| Formula | System | Method | Remark | Result |
|---|---|---|---|---|
| α-Al2O3 | Va_O–Cl_O center, charge 0, spin 1/2, about C1 symmetry, nucleus: Al with 5 O at 1.82 to 2.06 Å, 2.56 Å from the atom with the most spin | HSE06 | - | quadrupole coupling constant CQ(²⁷Al) -9.70 MHz; asymmetry parameter of the electric-field-gradient (EFG) tensor 0.61; Voronoi atomic spin population ρ 0.210 electrons; integrated s spin density inside the atomic PAW sphere 0.048 electrons; p contribution to the site's PAW-sphere spin magnetisation 0.051 electrons; d-projected spin magnetization within the atom's PAW sphere 0.016 electrons |
| wurtzite AlN | As_Al center, charge -1, spin 1/2, about Cs symmetry, nucleus: Al with 4 N at 1.88 to 1.90 Å, 5.07 Å from the atom with the most spin, mean of 2 alike | DD-PBE0 on HSE06 geometries | this charge is never the stable one | quadrupole coupling constant CQ(²⁷Al) 1.61 MHz; Voronoi atomic spin population ρ 0.004 electrons |